First-principles data

SrLa2Ta2N6 in I4/mmm was studied in r2SCAN + SOC (remark: The undoped crystal's own electrons and holes change the coefficient by 10 μV/K or more up to 10¹⁹ per cm³ at 600 K and up to 10²⁰ at 900 K, and the second set's often at heavier doping and lower temperature too. Those values, of which some even have their sign reversed, hang on the gap, and on giving electrons and holes the same relaxation time. r2SCAN usually makes a gap too narrow. HSE06 gives these bands a gap of 0.85 eV), where its undoped conductivity over relaxation time (a, 300 K) equals 0.0062 ×10¹⁸ per Ω m s, its undoped conductivity over relaxation time (a, 600 K) equals 0.46 ×10¹⁸ per Ω m s, its undoped conductivity over relaxation time (a, 900 K) equals 2.4 ×10¹⁸ per Ω m s, its undoped conductivity over relaxation time (c, 300 K) equals 2.2e-05 ×10¹⁸ per Ω m s, its undoped conductivity over relaxation time (c, 600 K) equals 0.0029 ×10¹⁸ per Ω m s and its undoped conductivity over relaxation time (c, 900 K) equals 0.023 ×10¹⁸ per Ω m s.
Within r2SCAN + SOC, LaBi3S6 in P21/m (remark: The undoped crystal's own electrons and holes change the coefficient by 10 μV/K or more up to 10¹⁸ per cm³ at 900 K, and the second set's often at heavier doping and lower temperature too. Those values hang on the gap, and on giving electrons and holes the same relaxation time. r2SCAN usually makes a gap too narrow. HSE06 gives these bands a gap of 1.32 eV) is found to have a undoped conductivity over relaxation time (best conducting, 600 K) of 0.00041 ×10¹⁸ per Ω m s, a undoped conductivity over relaxation time (best conducting, 900 K) of 0.020 ×10¹⁸ per Ω m s, a undoped conductivity over relaxation time (second, 600 K) of 0.00040 ×10¹⁸ per Ω m s, a undoped conductivity over relaxation time (second, 900 K) of 0.015 ×10¹⁸ per Ω m s, a undoped conductivity over relaxation time (third, 600 K) of 0.00031 ×10¹⁸ per Ω m s and a undoped conductivity over relaxation time (third, 900 K) of 0.012 ×10¹⁸ per Ω m s.